Calculated properties

Within HSE06 hybrid DFT, the P_C defect in orthorhombic SnSi3CGe3 (space group No. 25) (1 in 4) is found to have a density of states within about 0.4 eV of the Fermi level of 0.100 states/eV per atom. Within r2SCAN+SOC, the V_Sr[0] defect in tetragonal SrLaRu2Ge2 (space group No. 99) (24-atom cell, from the pure elements) (remark: doubtful: it includes the strain energy of another functional's geometry) is found to have a defect formation energy of 2.0 eV. Within HSE06 hybrid DFT, pyrite PdN2 (001) (space group No. 205) (9.7 Å film) (remark: doubtful: it includes the strain energy of another functional's geometry) is found to have a surface energy of -2.2 J/m². A neutral Mg vacancy (14-fold site) in Mg3ZrPd4 (space group P4/mmm) (32-atom cell) was studied in r2SCAN meta-GGA, where its mean outward shift of the defect site's first shell of neighbours equals -0.052 Å and its largest shift of a host atom equals 0.162 Å. orthorhombic La2Fe2CoPtB4 (space group No. 21) was studied in HSE06 hybrid DFT, where its shear modulus (Hill average) equals 91.53 GPa, its Young's modulus (Hill average) equals 226.1 GPa, its highest zone-centre vibration of the computed cell equals 726.9 cm⁻¹, its Poisson's ratio (Hill average) equals 0.235, its longitudinal speed of sound in a polycrystal equals 5.688 km/s and its transverse speed of sound in a polycrystal equals 3.348 km/s. BaPtCu (space group P-6m2) was studied in r2SCAN meta-GGA, where its lattice constant a equals 4.357 Å and its lattice constant c equals 4.500 Å. Within DFT-LDA, the V_Pt[0] defect (site 2 of 3) in trigonal ZrPt3S2Se6 (space group No. 156) (36-atom cell) is found to have a density of states within about 0.4 eV of the Fermi level of 0.367 states/eV per atom. tetragonal FeCo4 (100) (space group No. 87) (9.4 Å film) was studied in DFT (PBEsol), where its work function equals 4.8 eV. Pt2CuGa (space group P4/mmm) was studied in MS-B86bl, where its density of states within about 0.4 eV of the Fermi level equals 0.234 states/eV per atom. tetragonal K3RbCu2Au2Cl4Br8 (space group No. 115) was studied in r2SCAN meta-GGA, where its energy of formation equals -1.2 eV per atom. The Re_Bi defect in hexagonal Bi2Ge3O9 (space group No. 176) (1 in 4) was studied in TASK (remark: doubtful), where its calculated widest gap near the Fermi level equals 1.896 eV. The Ge_Bi defect in tetragonal LaBiO2Te (space group No. 107) (1 in 5) was studied in HSE06 hybrid DFT (remark: doubtful), where its net spin moment of the cell equals 0.000 μB and its largest spin moment on one atom equals 0.000 μB. trigonal GaAl3As2Sb2 (space group No. 156) was studied in PET-OMAD-S (machine-learned potential), where its shear modulus (Hill average) equals 28.96 GPa, its Young's modulus (Hill average) equals 74.03 GPa, its elastic constant C11 equals 94.16 GPa, its elastic constant C12 equals 38.46 GPa, its elastic constant C13 equals 29.93 GPa and its elastic constant C33 equals 116.4 GPa. trigonal Cs2CoSeSF (space group No. 156) was studied in HSE06 hybrid DFT (remark: doubtful), where its hole mass (harmonic mean over directions) equals 1.431 m_e. Within HSE06 hybrid DFT, trigonal CsMnVCl6 (11-20) (space group No. 149) (6.3 Å film) is found to have a largest spin moment on one atom of 4.452 μB. LaCu2O4 (space group I41/a) was studied in HSE06 hybrid DFT, where its calculated band gap equals 0.0 eV.